First-principles data

Crystal  Space group  System  Functional  Remark  Result
a single Au adatom on Cu(110) under 1.5% of biaxial compression  -  -  transition-state theory on PBEsol with r²SCAN+rVV10's prefactor  not checked against measurements  adatom hop rate per path along the easy diffusion direction at 25 °C 97000 s⁻¹; adatom hop rate per path along the easy diffusion direction at 100 °C 2.7e+06 s⁻¹; adatom hop rate per path along the easy diffusion direction at 250 °C 1.2e+08 s⁻¹; adatom hop rate per path along the easy diffusion direction at 400 °C 1e+09 s⁻¹
first transition state in the aqueous oxidation of the Ge-Si bond of GeH3-SiH3 (a cluster model of SiGe) by H2O2 with NH3  -  3 further explicit waters, etchant at 1 mol/L, its parts already together, multistep oxidation; at this point: Si-O forms  B3LYP-D4/C-PCM  -  internuclear distance of the scissile Ge–Si bond to the leaving group 2.393 angstrom; magnitude of the imaginary wavenumber 78 cm⁻¹
AlAs  F4̄3m  under equibiaxial tensile strain in the (100) plane, relaxed along the normal  r2SCAN meta-GGA  -  Al-As bond length (most elongated bond) under a biaxial strain of 10% 2.545 angstrom; Al-As bond length (most elongated bond) under a biaxial strain of 12% 2.564 angstrom; Al-As bond length (most elongated bond) under a biaxial strain of 14% 2.583 angstrom; Al-As bond length (most elongated bond) under a biaxial strain of 16% 2.605 angstrom; Al-As bond length (most elongated bond) under a biaxial strain of 18% 2.626 angstrom; Al-As bond length (most elongated bond) under a biaxial strain of 20% 2.643 angstrom
N out-diffusion at the stepped Ru(101̄5) surface  -  surface coverage of 9.9 N atoms per nm², 10 per supercell, most weakly adsorbed atom going from its most favorable site no deeper than 2.15 Å to its most favorable surface site, the rest left on the surface  BEEF-vdW on rescaled rev-vdW-DF2 geometries  not checked against measurements; the saddle leads to a state with another adatom moved  overall activation barrier E_a (not ZPE-corrected) 1.41 eV